Q: What does rev-vdW-DF2//r2SCAN+rVV10 give for dicobalt hexacarbonyl tert-butylacetylene adsorbed on a full inhibitor layer of butanethiol (bound by BuSH → C4H9S* + ½ H2; 5.6 per nm²), less one molecule per cell, on clean (100) surface of TiN (A = 1.78 nm² per cell) (remark: not checked against measurements; its electronic state is in doubt; the reference layer relaxed to a lower form)?
A: The molecular ΔE_ads (negative for binding) is -0.48 eV.

Q: What does transition-state theory on optB88-vdW//r2SCAN+rVV10 give for the reaction Hf(MeCp)2Me2 → Hf(MeCp)Me2* + MeCp* (Hf(MeCp)2Me2 = dimethylbis(methylcyclopentadienyl)hafnium) at a full inhibitor layer of butanethiol (bound by BuSH → C4H9S* + ½ H2; 6.1 per nm²) on bare W(110) (1.48 nm² cell, gas at 10 Pa) (remark: not checked against measurements; a structure isn't fully relaxed; a surface atom is drawn up, over an unknown barrier; from a constrained structure, not a true saddle; its electronic state is in doubt; the inhibitors move aside, over an unknown barrier; the top may be a constrained point on the way into the layer; with estimated vibrations)?
A: The log10 of the rate constant from the adsorbed state in s⁻¹ at 250 °C is -78.4.

Q: What does r2SCAN+rVV10 give for triethylaluminium adsorbed on a full inhibitor layer of aniline (bound by aniline → C6H6N* + ½ H2; 5.4 per nm²) on bare Cu(111) surface (A = 1.48 nm² per cell) (remark: not checked against measurements)?
A: The molecular ΔE_ads (negative for binding) is -0.54 eV.

Task: estimate the transition-state theory on HSE06-D3(BJ)//r2SCAN+rVV10 result for MoO2Cl2 adsorbed on a full inhibitor layer of (dimethylamino)dimethyl(3,3,3-trifluoropropyl)silane (bound by SiMe2(C2H4CF3)(NMe2) + H* → SiC5H10F3* + C2H7N; 2.1 per nm²), less one molecule per cell, on amorphous SiO₂ with 4.1 OH/nm² (A = 1.45 nm² per cell) (remark: not checked against measurements; one patch of a glass that a learned potential made; the slab has a lower form; with estimated vibrations).
Answer: Arrhenius parameter Ea of molecular desorption at 400 °C 0.87 eV, log10[k_des,mol (s⁻¹)] at 250 °C 10.4 and log10[k_des,mol (s⁻¹)] at 400 °C 12.3

Task: estimate the optB88-vdW//r2SCAN+rVV10 result for the reaction O-H* + HfCl4 → O-HfCl3* + HCl at a full inhibitor layer of dichlorodimethylsilane (bound by SiMe2Cl2 + H* → SiC2H6Cl* + HCl; 3.3 per nm²), less one molecule per cell, on amorphous HfO2 with 6.7 OH per nm² (1.19 nm² cell) (remark: not checked against measurements; one patch of a glass that a learned potential made).
Answer: ΔE‡ relative to the separated reactants -0.12 eV, activation barrier from the adsorbed state 0.98 eV, shift of the transition-state energy by the inhibitor, inhibited less uninhibited surface, each at its best site 1.37 eV, reaction energy to the adsorbed products, relative to the separated reactants -0.44 eV and reaction energy including product desorption, relative to the separated reactants -0.28 eV

Q: What does transition-state theory on optB88-vdW//r2SCAN+rVV10 give for MoCl5 adsorbed on Ru(0001), with a quarter layer of O in hcp hollows (2×2) (1.01 nm² cell, gas at 10 Pa) (remark: not checked against measurements)?
A: The log10(equilibrium coverage) of the molecularly adsorbed species at 250 °C, as a fraction of sites and with reactions neglected is 0.0.